{"formula": "Si3Te4", "sg": "R-3m, No. 166", "xc": "rVV10", "volume per atom [Å³/atom]": 27}
{"formula": "ordered Zr0.5Ti0.5S3", "sg": "Pm, No. 6", "xc": "HSE06+D3(BJ)", "volume per atom [Å³/atom]": 19}